Formula  Symmetry  Case  expt.  Theory  Remark  Formation energy [eV/atom]
MgHg₄S₅  P3m1  P3m1 ordered phase, 20% dissimilar pairs  -  r²SCAN  doubtful: two programs disagree under PBEsol  -0.48
copper cadmium germanium selenide  Aem2  -  -  r²SCAN  -  -0.40
Mg₂Sn₄CN  P3̄m1  -  -  GGA-PBEsol  -  0.38
ZrAgF₆  Fm3̄m  -  -  r2SCAN-L  -  -2.80
BaLu2O4  Fd-3m  -  -  r²SCAN  -  -3.57
MnSn2  P4/mmm  -  MnSn2 (tetragonal, I4/mcm): formation enthalpy -27.4 kJ/mol (298 K)  GGA-PBEsol  not the ground state  0.16
SbB₇P₆As₂  P3m1  -  -  MACE-MPA-0 (machine-learned potential)  -  -0.24
Ba₂CaTaS₆  C2/m  -  -  WC  doubtful: it includes the strain energy of another functional's geometry  -1.78
ZrGaAl₂  P4/mmm  -  -  r²SCAN  -  -0.50
Al₄PAsSb₂  I4̄2m  -  -  HSE  doubtful: it includes the strain energy of another functional's geometry  -0.43
Hf₄SnSe₆Te₄  P3m1  -  -  r2SCAN+rVV10  -  -1.11
Ru3AgCu4  P2/m  -  -  r²SCAN  doubtful: it includes the strain energy of another functional's geometry  0.34